formula; space group; case; theory; remark; result
elementary reaction Hacac* → acac* + H* at the Al/Ru-terminated (110) face of RuAl; -; Hacac: acetylacetone (enol), acac: acetylacetonate; r²SCAN+rVV10//rev-vdW-DF2; "not checked against measurements; the slab's lower magnetic state isn't used"; reaction energy (each species adsorbed separately) -0.97 eV
*HCHO → *CH₂ + *O on C₂H₅*-precovered Ru(0001), 5.9 C₂H₅* nm⁻²; -; 1.02 nm² cell; harmonic transition-state theory on optB88-vdW//rev-vdW-DF2; "the same calculation in rev-vdW-DF2 missed its lab check on clean surfaces' barriers; any barrier to entering the layer is left out"; log10 of the reaction probability per collision from the gas (300 °C, if the layer doesn't block it) -4.7
zinc-blende ZnSe; F-43m; As on Se's site, charge -1, atom: Zn with 1 As at 2.36 Å and 3 Se at 2.49 Å, 2.4 Å from the defect; HSE06 ΔSCF on r²SCAN geometries; such values missed their lab check, which had only other elements; core-level Zn 2p binding-energy shift (relative to the perfect crystal) -0.83 eV
single bismuth adatom at a close-packed step of Mo(110); -; -; transition-state theory on r²SCAN+rVV10; "this method missed its lab check on barriers; the slab's magnetism may be an artefact"; "rate per path of hopping on the terrace (25 °C) 980 s⁻¹; rate per path of hopping on the terrace (100 °C) 67000 s⁻¹; rate per path of hopping on the terrace (250 °C) 8.3e+06 s⁻¹; rate per path of hopping on the terrace (400 °C) 1.2e+08 s⁻¹"
amorphous GaZnO_x (Ga/Zn = 1/1); -; "O atom (of a hydroxyl; neighbours Zn at 2.01 Å (which has 3 O), Ga at 2.03 Å (4 O), Zn at 2.07 Å (4 O); H at 1.015 Å; 1.01 Å from the defect) at interstitial H (charge -1; as a hydroxyl; nearest metals Zn at 2.4 Å, Zn at 2.5 Å, Ga at 2.6 Å, Zn at 2.7 Å and Ga at 2.9 Å)"; r2SCAN; "not checked against measurements; a learned potential made the glass; metals trap two of the electrons; without the cell's charged background, about 0.2 eV higher per unit of positive charge; with the core hole its sign may differ"; "initial-state O 1s binding-energy shift (relative to its element's mean in the defect-free film) 0.21 eV; initial-state O 1s binding-energy shift (relative to the same atom without the defect) 0.00 eV"
NH₃* → NH₂* + H* step on an Ir(111) slab with 2.5 Me-amd per nm² already adsorbed; -; 1.61 nm² cell, Me-amd: N,N'-dimethylacetamidinate; r²SCAN+rVV10//rev-vdW-DF2; "the same calculation in rev-vdW-DF2 missed its lab check on clean surfaces' barriers; any barrier to entering the layer is left out"; energy of the transition state relative to the gas-phase reactant 0.19 eV
initially clean Ag(100) after adsorption of 6.0 F atoms per nm²; -; 1.33 nm² cell; r²SCAN+rVV10; -; number of broken back bonds in the cell 0
tetragonal GeO₂; P4₂/mnm; cleavage along the (100) plane, rutile-type structure, cut between atomic planes 0.50 Å apart, with O outermost on both sides; HSE06 on r²SCAN geometries; not checked against measurements; relaxed work of separation (both faces together, in the 1×1 cell) 2.06 J/m²
glassy CaMgSi₂O₆; -; reaction Ca-O + NH3 → Ca-NH2 + H-O of one molecule with one Ca-O bond, at one 2.41 Å bond picked as typical, with the attacked Ca bonded to 7 O, and the leaving O to 1 Si and 3 Ca at angles of 98°, 101° and 161° to the bond; r²SCAN+rVV10; "not checked against measurements; a learned potential made the glass; other bonds change too; the search is unsure in glasses with a metal; includes a lasting rearrangement of the glass"; energy of the molecule beside the bond before it reacts (relative to the free gas and the empty glass) -0.06 eV
4H-SiC(0001):OH (1 OH per top Si); -; band of the O-H stretch of weakly hydrogen-bonded OH bonded to Si (3 modes per cell) at the reacting site after the step O-H* + HfCl4 → O-HfCl3* + HCl, 1.0 nm² cell; rev-vdW-DF2; "not checked against measurements; an idealized termination; the product may have lower forms"; infrared intensity (per cell, field normal to the surface) 29 km/mol
glassy La₂Si₂O₇; -; reaction Si-O + H2S → Si-SH + H-O of one molecule with one Si-O bond, at one 1.65 Å bond picked for a low transition state, with the attacked Si bonded to 4 O, and the leaving O to 1 Si and 2 La at angles of 96° and 108° to the bond; PBE0-D3(BJ) on r²SCAN+rVV10 geometries; "the same calculation in r2SCAN+rVV10 missed its lab check on reaction energies; a learned potential made the glass; other bonds change too; the search is unsure in glasses with a metal; the molecule falls apart with no barrier; the attacked bond doesn't fully break"; reaction energy (from the free gas and the empty glass, negative if favourable) 0.68 eV
Pt_2 on β-Si₃N₄(101̄0) (4.5 NH₂ nm⁻² and 4.5 NH nm⁻²); -; lowest form found, unreacted with the surface; HSE06+D3(BJ)//r²SCAN+rVV10; "the same calculation in r2SCAN+rVV10 missed its lab check; may include a change of the surface itself; a lower flat form between the capping groups may have been missed"; binding energy per atom against free atoms (positive if bound) 2.99 eV
S/Ge(100), coverage 1.6 S nm⁻², adsorbed on the clean p(2×2) buckled-dimer reconstruction; -; reaction 1/2 S2(g) → S(surface), 1.28 nm² cell; HSE06//r²SCAN+rVV10; "r2SCAN+rVV10 missed its lab check on metals; a rebuilt layer, which a real surface needn't reach"; "mean reaction energy (from zero up to this coverage) -1.61 eV; mean reaction energy (from 0.8 per nm² up to this coverage) -1.74 eV"
amorphous GaZnO_x (Ga/Zn = 2/1); -; "Ga atom (with a share of the trapped electrons; neighbours O at 1.83, 1.97 and 2.00 Å; nearest metal Ga at 2.46 Å; 2.41 Å from the defect) at interstitial H (charge -1; as a hydroxyl; nearest metals Zn at 2.4 Å, Ga at 2.4 Å, Ga at 2.4 Å, Zn at 2.5 Å and Ga at 2.6 Å)"; HSE06 on r²SCAN geometries; "such values missed their lab check; a learned potential made the glass; metals trap two of the electrons; includes a lasting rearrangement of the glass"; "quadrupole coupling C_Q of ⁷¹Ga -33.2 MHz; field-gradient asymmetry η 0.67"
ferroelectric Pca2_1 HfO₂(001) film sandwiched between Ti-terminated TiN(111) electrodes under short-circuit conditions; -; 8 cation planes thick, rock-salt TiN strained to fit the film, abrupt single-domain model, polarization counted from cubic fluorite, with 1/2 O removed and 1/2 N added for each outermost cation at its top interface, polarized toward the top interface; RPBE on r²SCAN+rVV10 geometries; "the same calculation in HSE06 missed its lab check; a band edge is near the Fermi level in r2SCAN+rVV10, so carriers may spill into the film; electrons in the film probably pin an interface's barrier"; "electron barrier (interface that the polarization points away from) 0.96 eV; electron barrier (interface that the polarization points toward) 0.26 eV; hole barrier (interface that the polarization points away from) 3.57 eV; hole barrier (interface that the polarization points toward) 4.26 eV"
bare (001) surface of C54-TiSi₂; -; "surface Ti atom (bonded to 7 Si, and to N of the adsorbate; 0.3 Å above the adsorbate-free surface's top heavy atom) beside intact adsorbed W(NtBu)2(NMe2)2, coverage 0.64 per nm²"; RPBE ΔSCF on r²SCAN+rVV10 geometries; "its lab check passed, but had no case like this; the thin slab distorts; the surface is metastable, as it has a lower form; partly dissociated, with a bond stretched by over 18%; a bond of the surface opens"; core-level Ti 2p3/2 binding-energy shift (relative to the substrate's own line) 0.73 eV
baddeleyite (ZrO₂); -; defect pair of a Si-on-Zr substitution and an Y-on-Zr substitution, charge 0, spin 1/2, about C1 symmetry, nucleus: Zr with 7 O at 2.03 to 2.28 Å, 4.24 Å from the atom with the most spin; DD-PBE0 on HSE06 geometries; a lower, rearranged state exists; "quadrupole coupling eQVzz/h of ⁹¹Zr 25.3 MHz; net spin on the atom (in its Voronoi cell) 0.010 electrons"
gas-phase dissociative electron attachment e⁻ + VCpF → VCp + F⁻; -; -; r²SCAN-D4//ωB97X-D3(BJ); not checked against measurements; thermochemical threshold energy at 0 K 3.41 eV
bare tetragonal SrTiO3(001), SrO-ended; -; ordered monolayer of the sulfonic acid C6H6O3S (R-SO3H → RSO3* + H*, R = phenyl, H* on a surface anion), 2.2 molecules per nm², 2 per cell; r²SCAN+rVV10 on rev-vdW-DF2 geometries; "this kind of calculation missed its lab check; such changes were mostly too negative"; change in work function on coating (the step in the vacuum level, with no band bending) 1.65 eV
α-Al₂O₃; R3̄c; defect pair of a Hf-on-Al substitution and an O vacancy, charge 0, spin 1/2, about C1 symmetry, nucleus: O with 3 Al at 1.83 to 1.96 Å and 1 Hf at 2.14 Å, 2.14 Å from the atom with the most spin; HSE06; -; "isotropic ¹⁷O hyperfine coupling a -11.3 MHz; axial ¹⁷O hyperfine coupling b (A∥ = a + 2b) -6.37 MHz; quadrupole coupling eQVzz/h of ¹⁷O 2.64 MHz; field-gradient asymmetry η 0.58; net spin on the atom (in its Voronoi cell) 0.051 electrons; net s spin on the atom (in its PAW sphere) 0.001 electrons"
A-type La₂O₃; -; Y-on-La substitution, charge +1, spin 1/2, about C1 symmetry, nucleus: La with 7 O at 2.33 to 2.80 Å, 2.8 Å from the atom with the most spin; DD-PBE0 on HSE06 geometries; -; net spin on the atom (in its Voronoi cell) -0.005 electrons
aqueous conversion of [Fe(C7H4O3)(H2O)4]⁺ (octahedral, sextet, ligand bound by 1 carboxyl O and 1 phenolic O) to [Fe(C7H5O3)(OH)(H2O)4]⁺ (octahedral, sextet, ligand bound by 1 carboxyl O, protonated at phenolic O); -; "balanced by liquid water; ligand, in any protonation state: salicylate"; LC-ωPBE-D3(BJ)/SMD//B3LYP-D4 with no outer waters; not checked against measurements; standard Gibbs energy change at 25 °C 16.7 kJ/mol
reaction Rh(cod)(Cp)* + O* → Rh(cyclo[CH2CH2CHCHCH2CHCHCH])(Cp)* + OH* on Rh(211) precovered with 7.9 O per nm²; -; 1.78 nm² cell, cod: 1,5-cyclooctadiene; rev-vdW-DF2; "this method missed its lab check on clean surfaces' barriers; the barrier may be too high, as the path starts above the reactants' lowest state; the layer rearranges into a higher form than its reference, and a lower one may exist; the clean surface's cell may differ in width; it binds differently on the clean surface"; energy of the transition state less that on the clean surface, both relative to the gas 2.81 eV
reaction TiBr4* + H* → TiBr3* + HBr* on Al-terminated γ-TiAl(110) precovered with 8.8 H per nm²; -; 1.37 nm² cell; harmonic transition-state theory on r²SCAN+rVV10//rev-vdW-DF2; "the same calculation in rev-vdW-DF2 missed its lab check on clean surfaces' barriers; the energy of spin polarization is rev-vdW-DF2's; the layer rearranges into a higher form than its reference, and a lower one may exist; the path's real top is probably higher; only an estimate, as no saddle converged; the slab's lower magnetic state isn't used; may be too fast, as any rise to the separated fragments isn't counted"; "log10 of the forward rate constant in s⁻¹ (200 °C, per site at unit coverages) -15.8; log10 of the forward rate constant in s⁻¹ (300 °C, per site at unit coverages) -10.6; log10 of the forward rate constant in s⁻¹ (400 °C, per site at unit coverages) -6.9"
a-InGaZnO (In:Ga:Zn = 2:1:3); -; "In atom (neighbours O at 2.20, 2.20, 2.24, 2.28 and 2.37 Å; nearest metal Zn at 2.99 Å; 2.13 Å from the defect) with the most spin in its sphere at an O vacancy with one H 2.9 Å away (charge 0; as H on metal; the missing O was bonded to 3 In; the metals nearest to the vacant site are In at 2.1 Å, In at 2.5 Å, In at 2.6 Å, Ga at 2.7 Å and Ga at 3.1 Å)"; HSE06 on r²SCAN geometries; "a learned potential made the glass; the structure isn't a minimum in HSE06; it may ionize in a larger cell; this form is never the stable one in HSE06"; "net s spin on the atom (in its PAW sphere) 0.176 electrons; net p spin on the atom (in its PAW sphere) 0.068 electrons; net d spin on the atom (in its PAW sphere) 0.004 electrons"
beta-Ga₂O₃; C2/m; Hg-on-Ga substitution, charge +1, spin 1, on the Ga site with 6 O at a mean 2.00 Å, about Cs symmetry, nucleus: O with 3 Ga at 1.89 to 2.08 Å and 1 Hg at 2.20 Å, 2.2 Å from the atom with the most spin, mean of 2 alike; PBEsol on HSE06 geometries; -; "isotropic ¹⁷O hyperfine coupling a -16.7 MHz; axial ¹⁷O hyperfine coupling b (A∥ = a + 2b) -15.8 MHz; quadrupole coupling eQVzz/h of ¹⁷O -2.89 MHz; net spin on the atom (in its Voronoi cell) 0.192 electrons"
the first intermediate in the aqueous cleavage of the Ge-O bond of Ge(OH)3-OSiH3 (a cluster model of SiGe's oxide) by H3PO4; -; "6 further explicit waters, etchant at 1 mol/L, associative path; at this point: adduct"; B3LYP-D4/C-PCM; -; Ge-O distance (bond to the leaving group) 1.846 Å
Ge-doped BP (F-43m, 3.12% of P sites substituted, 1.3×10²¹ cm⁻³); -; periodic array of neutral dopants, at the undoped r2SCAN lattice, no spin-orbit coupling; TASK on r²SCAN geometries; the same calculation in HSE06 missed its lab check; "optical effective mass of the holes 0.385 m_e; unscreened plasma energy 2.19 eV"
V_O near the amorphous-Al₂O₃/SnO(001) interface; -; 1.5 Å into the amorphous Al2O3 from interface 2, at a site bonded to 3 Al, Fermi level at the VBM of SnO, against O2 molecules; HSE06+D3(BJ); "one site in one model; a lower structure may be missing; not checked against measurements"; formation energy (charge +2) 7.25 eV
[Co(C₅H₇O₂)(H₂O)₄]²⁺ dissolved in water; -; "octahedral, singlet, ligand bound by 2 carbonyl O; ligand, in any protonation state: acetylacetonate"; B3LYP-D4/C-PCM with 12 explicit outer waters; -; "mean bond length from Co to the ligand's carbonyl O 1.874 Å; mean bond length from Co to water 1.931 Å; number of hydrogen bonds donated to the outer waters 8; number of hydrogen bonds accepted from the outer waters 1"
monoclinic HfO2; P21/c; Mg on Hf's site next to Ti on Hf's site, charge -1, spin 1/2, about C1 symmetry, nucleus: Mg with 6 O at 2.09 to 2.28 Å, part of the defect, 2.16 Å from the atom with the most spin; PBEsol on HSE06 geometries; "this charge is never the stable one; the isotropic part lacks core polarization"; "isotropic ²⁵Mg hyperfine coupling a 2.10 MHz; axial ²⁵Mg hyperfine coupling b (A∥ = a + 2b) -0.17 MHz"
(101)-oriented alpha-cristobalite SiO₂ with 4.9 Q3 Si-OH surface sites per nm²; -; "band of the symmetric Si-C stretch of CH3 bonded to Si (mixed with the symmetric Si-O stretch of O bonded to two Si; one mode per cell) at the reacting site before the step O-SiMe3* + BCl3 → O-BCl2* + SiMe3Cl (earlier: SiMe3(NMe2) binds at O-H and loses NMe2 as HNMe2), 1.6 nm² cell"; PBEsol; -; mean length of the stretching bonds 1.864 Å